Simulation summary

BaS5Th2 [P2_1/c, No. 14] was studied in r²SCAN+rVV10, where its average volume per atom equals 24.9 Å3/atom. Within DFT-r2SCAN, the Al2HfZn(010) surface [Cmcm, No. 63] is found to have an E_vac − E_F of 4.13 eV.